Simulation summary

1. Au2In2SnSb (R3m): LDA average DOS within approximately ±0.2 eV of the Fermi level 0.316 states/eV per atom
2. PdPt2AgO6 (Cmmm), +1.6% biaxial strain in the (001) plane: PBEsol average DOS within approximately ±0.2 eV of the Fermi level 0.381 states/eV per atom, E_strain 5.886 meV atom⁻¹, average in-plane stress (tensile positive) 5.265 GPa
3. YbGa2P2 (P-3m1): r²SCAN average DOS within approximately ±0.2 eV of the Fermi level 0.329 states/eV per atom
4. CeIr3B (Pm-3m), -0.8% biaxial strain in the (001) plane: r²SCAN average DOS within approximately ±0.2 eV of the Fermi level 1.102 states/eV per atom, spin polarization P close to the Fermi level 74.32 %, largest on-site spin moment 0.397 μB
5. NiAg5In4 (C2/m), +2.4% biaxial strain in the (001) plane, other dimensions held: r²SCAN average DOS within approximately ±0.2 eV of the Fermi level 0.425 states/eV per atom, average in-plane stress (tensile positive) 3.261 GPa
6. Sc4CoAg2Ga (R-3m), on the lattice of Sc4CoCu2Ga: r²SCAN+rVV10 average DOS within approximately ±0.2 eV of the Fermi level 0.590 states/eV per atom
7. AuSn4Sb (R-3m): r²SCAN average DOS within approximately ±0.2 eV of the Fermi level 0.418 states/eV per atom
8. SnSi2C2 (R3m): LDA average DOS within approximately ±0.2 eV of the Fermi level 0.139 states/eV per atom
9. Co3NiAl2 (Cm): r²SCAN average DOS within approximately ±0.2 eV of the Fermi level 0.627 states/eV per atom, spin polarization P close to the Fermi level -43.02 %, largest on-site spin moment 1.645 μB
10. Pd5Ag4 (I4/m): WC average DOS within approximately ±0.2 eV of the Fermi level 0.632 states/eV per atom
11. Ag5RhPt2 (P3m1), on the lattice of Fe5RhPt2: PBEsol average DOS within approximately ±0.2 eV of the Fermi level 0.599 states/eV per atom
12. TiW2S2Se4 (P3m1): rev-vdW-DF2 average DOS within approximately ±0.2 eV of the Fermi level 0.291 states/eV per atom
13. DyAuPb (F-43m): PBEsol+SOC average DOS within approximately ±0.2 eV of the Fermi level 2.629 states/eV per atom, largest on-site spin moment 4.532 μB, largest single-atom μ_orb (magnitude) 3.132 μB
14. Cu5CoPd3Pt (Pmm2): optPBE-vdW average DOS within approximately ±0.2 eV of the Fermi level 0.819 states/eV per atom, spin polarization P close to the Fermi level -40.78 %, largest on-site spin moment 1.739 μB
15. K2NiF4-type La2NiO4, +1.5% uniaxial strain along [001]: r²SCAN (remark: not the ground state) average DOS within approximately ±0.2 eV of the Fermi level 0.053 states/eV per atom, spin polarization P close to the Fermi level 10.88 %, largest on-site spin moment 1.654 μB, E_strain 1.973 meV atom⁻¹, uniaxial stress (tension positive) 3.148 GPa [expt.: unstrained La2NiO4 (phase not stated): ordered moment = 1.68 μB (for Ni, neutron diffraction)]
16. Ta5Mn (Cmmm), -1.5% biaxial strain in the (001) plane: PBEsol average DOS within approximately ±0.2 eV of the Fermi level 0.972 states/eV per atom, E_strain 7.099 meV atom⁻¹, average in-plane stress (tensile positive) -4.763 GPa
17. Pt3Ni4 (C2/m): r²SCAN average DOS within approximately ±0.2 eV of the Fermi level 1.009 states/eV per atom, spin polarization P close to the Fermi level -72.48 %, largest on-site spin moment 0.872 μB
18. KGa6 (Pm-3m): r²SCAN (remark: doubtful) average DOS within approximately ±0.2 eV of the Fermi level 0.348 states/eV per atom
19. CoIrGeSi3 (R3m): r²SCAN average DOS within approximately ±0.2 eV of the Fermi level 0.314 states/eV per atom, isotropic shear modulus μ (Hill approximation) 58.43 GPa, Young's modulus (Voigt–Reuss–Hill average) 156.9 GPa, C11 243.9 GPa, C12 136.9 GPa, C13 130.3 GPa
20. LuPt7 (Fm-3m): MVS (remark: doubtful) average DOS within approximately ±0.2 eV of the Fermi level 0.914 states/eV per atom
21. Rh2Li3 (R-3m), at 4 GPa: r²SCAN average DOS within approximately ±0.2 eV of the Fermi level 0.853 states/eV per atom
22. Ca5PdAg4 (P4/mmm), +1% uniaxial strain along [100], other dimensions held: HSE06 average DOS within approximately ±0.2 eV of the Fermi level 0.464 states/eV per atom, E_strain 0.496 meV atom⁻¹, uniaxial stress (tension positive) 0.621 GPa
23. ordered Ta0.75Nb0.25Ru (I4/mmm), -1.6% uniaxial strain along [110]: rev-vdW-DF2 average DOS within approximately ±0.2 eV of the Fermi level 0.809 states/eV per atom
24. Ir3Ni (P4/mmm): vdW-DF-cx average DOS within approximately ±0.2 eV of the Fermi level 1.142 states/eV per atom, mean Fermi speed 4.045 10⁵ m/s
25. Co2B3 (P63/mmc), on the lattice of Ru2B3: HSE06 average DOS within approximately ±0.2 eV of the Fermi level 0.495 states/eV per atom
26. W5Mn3 (I4/mmm), on the lattice of Fe5Mn3: LDA average DOS within approximately ±0.2 eV of the Fermi level 0.847 states/eV per atom
27. CrIr3 (Pm-3m), -0.75% uniaxial strain along [111]: r²SCAN average DOS within approximately ±0.2 eV of the Fermi level 0.660 states/eV per atom, mean Fermi speed 6.136 10⁵ m/s, spin polarization P close to the Fermi level 41.14 %, largest on-site spin moment 2.368 μB, E_strain 1.545 meV atom⁻¹, uniaxial stress (tension positive) -4.842 GPa
28. ZnY2Pd3 (P4/mmm), +2% biaxial strain in the (001) plane, other dimensions held: WC (remark: doubtful: the k-mesh, or the interpolation on it, may be too coarse) average DOS within approximately ±0.2 eV of the Fermi level 0.513 states/eV per atom
29. BaMn3O4 (Cmmm): OFR2 average DOS within approximately ±0.2 eV of the Fermi level 0.330 states/eV per atom, spin polarization P close to the Fermi level -57.59 %, largest on-site spin moment 3.938 μB
30. TaSSe, sheet, +2% uniaxial strain along a shortest lattice vector: r²SCAN average DOS within approximately ±0.2 eV of the Fermi level 0.800 states/eV per atom, E_strain 4.063 meV atom⁻¹, 2D uniaxial stress σ (positive in tension) 1.945 N/m
31. Ag2InSbSe4 (I-4m2): HSE06 average DOS within approximately ±0.2 eV of the Fermi level 0.160 states/eV per atom
32. MoRuSi (P-6m2): HSE06 average DOS within approximately ±0.2 eV of the Fermi level 0.235 states/eV per atom, mean Fermi speed 7.207 10⁵ m/s